{"compound": "C4H4O2", "space_group": "P21", "system": "+1% biaxial strain in the (001) plane", "method": "rVV10", "calculated band gap [eV]": 3.39}
{"compound": "Ag₃Co₂Ru", "space_group": "#156", "method": "PET-OMat-S (machine-learned potential)", "elastic constant C44 [GPa]": 27.94, "Poisson's ratio (Hill average)": 0.350, "longitudinal speed of sound in a polycrystal [km/s]": 4.407, "transverse speed of sound in a polycrystal [km/s]": 2.118, "elastic Debye temperature [K]": 288.7}
{"compound": "GaAl5P5Sb", "space_group": "P3m1", "method": "DFT-PBEsol", "formation energy [eV per atom]": -0.43}
{"compound": "Hf₃S₆Se₂Ti", "space_group": "#166", "method": "DFT-PBEsol", "volume [Å³ per atom]": 21.9}
{"compound": "CSi₁₃", "space_group": "#44", "method": "hybrid DFT (HSE06)", "calculated band gap [eV]": 0.47}
{"compound": "HfMgNi₄", "space_group": "#216", "system": "biaxial ε_∥ = -1.2%, (001) plane", "method": "DFT (r2SCAN)", "density of states within about 0.2 eV of the Fermi level [states/eV per atom]": 0.653, "energy relative to the unstrained cell [meV/atom]": 2.964, "mean in-plane stress, positive in tension [GPa]": -3.025}
{"compound": "Al₂GaN₄Sc", "space_group": "#65", "system": "6 GPa", "method": "r²SCAN50", "calculated smallest direct gap [eV]": 6.661}
{"compound": "hexagonal lanthanum oxysulfide", "system": "biaxial ε_∥ = +4.5%, (0001) plane", "method": "DFT-PBEsol", "lowest optical phonon at the zone centre (negative if imaginary) [cm⁻¹]": 99.51}
{"compound": "Cl₆HfKRb", "space_group": "#82", "method": "HLE16", "remark": "doubtful", "hole mass (harmonic mean over directions) [m_e]": 5.272}
{"compound": "GeN₈Sn₅", "space_group": "#216", "method": "DFT-PBEsol", "calculated smallest direct gap [eV]": 0.373}
{"compound": "Ag₁₂Al₅In", "space_group": "#189", "method": "GAM", "formation energy [eV per atom]": 0.04}
{"compound": "F₆GeK₂Mn", "space_group": "#148", "method": "hybrid DFT (HSE06)", "lattice constant a [Å]": 6.108, "lattice constant c [Å]": 14.73, "density [g/cm³]": 3.346, "mean distance to the nearest neighbour [Å]": 2.251, "shortest distance from F to its first shell of neighbours [Å]": 2.120, "longest distance from F to its first shell of neighbours [Å]": 2.229}
{"compound": "Cl₆GaTi", "space_group": "#148", "method": "DFT (r2SCAN)", "density of states within about 0.2 eV of the Fermi level [states/eV per atom]": 0.354, "shear modulus (Hill average) [GPa]": 27.66, "Young's modulus (Hill average) [GPa]": 65.02, "elastic constant C11 [GPa]": 60.80, "elastic constant C12 [GPa]": 6.93, "elastic constant C13 [GPa]": 22.84}
{"compound": "NiAg2Mn2O6", "space_group": "R3", "system": "at 6 GPa", "method": "GW (G0W0@HSE06)", "calculated band gap [eV]": 3.47}
{"compound": "body-centered cubic strontium", "method": "DFT-PBEsol", "density of states within about 0.2 eV of the Fermi level [states/eV per atom]": 1.140, "mean Fermi velocity [10⁵ m/s]": 2.863}
{"compound": "In7GaAs4Sb4", "space_group": "Pm", "method": "PET-OMat-S (machine-learned potential)", "formation energy [eV per atom]": -0.15}
{"compound": "Al₂Hf₂Ni₃Pt", "space_group": "#156", "method": "optPBE-vdW", "density of states within about 0.2 eV of the Fermi level [states/eV per atom]": 0.596}
{"compound": "BiTe₃Y₄", "space_group": "#65", "method": "DFT-PBEsol", "density of states within about 0.4 eV of the Fermi level [states/eV per atom]": 0.504, "energy relative to the I4/mmm order [meV/atom]": 1.403}
{"compound": "GeHg₂Te₄", "space_group": "#82", "system": "biaxial ε_∥ = -3%, (100) plane", "method": "hybrid DFT (HSE06)", "lattice constant c [Å]": 11.98, "density [g/cm³]": 7.202, "mean distance to the nearest neighbour [Å]": 2.667, "shortest distance from Te to its first shell of neighbours [Å]": 2.595, "longest distance from Te to its first shell of neighbours [Å]": 2.859, "strain normal to the (100) plane [%]": 2.947}
{"compound": "TiSiO₄ (titanium orthosilicate)", "space_group": "#88", "system": "+4.5% [110] uniaxial strain", "method": "revTPSS", "remark": "doubtful", "hole mass (harmonic mean over directions) [m_e]": 1.294}
{"compound": "Br₂Cl₂H₂LiRb", "space_group": "#5", "system": "under uniaxial strain of +2.4% in the [010] direction, other dimensions fixed", "method": "DFT (LDA)", "electron effective mass [electron masses]": 0.39}
{"compound": "BOPV", "space_group": "#129", "method": "DFT (r2SCAN)", "formation energy [eV per atom]": -0.68}
{"compound": "Co3PtNi2", "space_group": "P2/m", "system": "+2.25% uniaxial strain along [010], other dimensions held", "method": "hybrid DFT (HSE06)", "calculated band gap [eV]": 0.00}
{"compound": "C4H10N12O8", "space_group": "C2/c", "method": "HSE06+D3(BJ)", "calculated smallest direct gap [eV]": 4.578, "hole mass (harmonic mean over directions) [m_e]": 2.192}